First-principles data

first transition state in the aqueous cleavage of the Si-N bond of Si(OH)3-NH2 (a cluster model of silicon nitride) by acid hydrolysis with H3O⁺, 2 further explicit waters, etchant at 1 mol/L, associative path; at this point: Si-O forms by B3LYP-D4/C-PCM => Si–N_LG distance (LG: leaving group) 1.836 angstrom, imaginary frequency magnitude 68 cm-1, bond-forming Si–O distance 2.838 angstrom, bond angle between the attacking and departing groups 171 °
first transition state for Si-N bond cleavage in the silicon nitride cluster model Si(NH₂)₂(OH)-NHSiH₃ by HF in water, 3 further explicit waters, etchant at 1 mol/L, associative path; at this point: Si-O forms by B3LYP-D4/C-PCM => Si–N_LG distance (LG: leaving group) 1.715 angstrom, imaginary frequency magnitude 136 cm-1, bond-forming Si–O distance 2.358 angstrom, bond angle between the attacking and departing groups 83 °
transition state of the gas-phase reaction MoOF4 + Si(NH2)(OSiH3)3 → Mo(OSi(OSiH3)3)(NH2)F4, singlet path; second reactant: a molecular model of an amino group on oxide; surface modeled: silicon oxynitride by ωB97X-D3(BJ) => Si-N distance (breaking bond) 2.27 angstrom, Si-N Mayer bond order (breaking bond) 0.42, r(Mo–N) for the bond being formed 2.02 angstrom, Mayer's bond order for the nascent molybdenum-nitrogen bond 0.98, r(Si–O) for the bond being formed 1.73 angstrom, Mayer's bond order for the nascent silicon-oxygen bond 0.79
first intermediate on the aqueous Si–N cleavage pathway for H₃PO₄-assisted water attack on the silicon nitride cluster Si(NHSiH₃)(NH₂)₂-NHSiH₃, 3 further explicit waters, etchant at 1 mol/L, associative path; at this point: adduct by B3LYP-D4/C-PCM => Si–N_LG distance (LG: leaving group) 1.730 angstrom, internuclear separation R(Si–O) of the new bond 1.918 angstrom, angle subtended at the central atom by the added group and the leaving group 93 °